First-principles data

Q: What does phonons alone in r2SCAN, at 300 K give for orthorhombic ZrNi2Pt in Cmcm?
A: The electron MFP at 300 K from r²SCAN is 37.3 nm.

Task: estimate the phonons alone in r2SCAN, at 300 K result for orthorhombic Ba4TlSn3 in Pmm2.
Answer: electron MFP at 300 K from r²SCAN 9.9 nm

Q: What does phonons alone in r2SCAN, at 300 K give for tetragonal BaMg2GeSi in I4mm?
A: The electron MFP at 300 K from r²SCAN is 11.4 nm.

Q: What does phonons alone in r2SCAN, at 300 K give for tetragonal YCo2Si2 in I4/mmm?
A: The electron MFP at 300 K from r²SCAN is 13.1 nm.

Q: What does phonons alone in r2SCAN, at 300 K give for CaPdCd in P-62m?
A: The electron MFP at 300 K from r²SCAN is 16.5 nm.

Q: What does phonons alone in r2SCAN, at 300 K give for tetragonal LaCoSi3 in I4mm?
A: The electron MFP at 300 K from r²SCAN is 7.0 nm.

Q: What does phonons alone in r2SCAN, at 300 K give for tetragonal PtTl2 in I4/mcm?
A: The electron MFP at 300 K from r²SCAN is 5.1 nm.

Task: estimate the phonons alone in r2SCAN, at 300 K result for tetragonal BaNiGeN in P4/nmm.
Answer: electron MFP at 300 K from r²SCAN 2.3 nm

Q: What does phonons alone in r2SCAN, at 300 K give for WGaAl4 in P6322?
A: The electron MFP at 300 K from r²SCAN is 28.5 nm.

Q: What does phonons alone in r2SCAN, at 300 K give for C15 MgZn2?
A: The electron MFP at 300 K from r²SCAN is 24.2 nm.

Task: estimate the phonons alone in r2SCAN, at 300 K result for tetragonal Ti2Tc in I4/mmm.
Answer: electron MFP at 300 K from r²SCAN 2.1 nm

Q: What does phonons alone in r2SCAN, at 300 K give for hexagonal Pt3CdIn2 in P6/mmm?
A: The electron MFP at 300 K from r²SCAN is 15.0 nm.

Task: estimate the phonons alone in r2SCAN, at 300 K result for PdPt4InSi in P4/mmm.
Answer: electron MFP at 300 K from r²SCAN 16.5 nm

Task: estimate the phonons alone in r2SCAN, at 300 K result for tetragonal Ti2CN in I4_1/amd.
Answer: electron MFP at 300 K from r²SCAN 7.3 nm

Task: estimate the phonons alone in r2SCAN, at 300 K result for Rh2Sb in Fm-3m.
Answer: electron MFP at 300 K from r²SCAN 22.3 nm

Task: estimate the phonons alone in r2SCAN, at 300 K result for orthorhombic Pd5Hg3 in Cmmm.
Answer: electron MFP at 300 K from r²SCAN 32.2 nm